Simulation summary

Zr2Pd2AlBi (I-42d, no. 122) was studied in r²SCAN, where its polaron-renormalised hole mass equals 1.4 mₑ.
Within r²SCAN with HSE06 band edges, interstitial O in BaAl4O7 (Pnma) (in the growth that favours it most) (remark: further charges may be stable) is found to have a ΔE_f(q = +1) with the Fermi energy at the VBM of 1.10 eV.
BaRh2P2 (I4/mmm, no. 139) was studied in r²SCAN, where its electronic contribution to the thermal expansion coefficient equals 0.5 ×10⁻⁶ K⁻¹.
Sn on Te's site in Te2SO7 (Pmn21) (in the growth that favours it most) was studied in r²SCAN+rVV10 with HSE06 band edges (remark: further charges may be stable; The perfect crystal gains by a distortion that a defect or a carrier set off in another calculation, so it is probably unstable at 0 K, and these numbers are for the undistorted form), where its E_form (E_F at midgap) equals 0.49 eV.
Antisite As on the Hf sublattice (As_Hf) in NaHf2(AsO4)3 (R-3c, no. 167) (growth conditions most conducive to defect formation) was studied in r²SCAN with HSE06 band edges (remark: further charges may be stable), where its E_form (E_F at midgap) equals 1.38 eV.
Within r²SCAN+rVV10, CdAlCl4 (P-1, no. 2) is found to have a one-dimensional rms displacement of Cd atoms at 0 K of 0.056 Å, a one-dimensional rms displacement of Al atoms at 0 K of 0.059 Å and a one-dimensional rms displacement of Cl atoms at 0 K of 0.068 Å.
Within HSE06, Rb3Li2GaF9 (P-3m1, no. 164) is found to have a calculated bandgap energy of 0.3 eV.
Within r²SCAN+rVV10, Au2NpBr6 (C2/c, no. 15) is found to have a V_zz(Au) of -31.4 ×10²¹ V/m², an asymmetry parameter of the electric field gradient at Au of 0.37, an absolute value of eQV_zz/h at the gold nucleus of 415 MHz and a highest zero-field quadrupole resonance frequency of the Au nuclei of 212 MHz.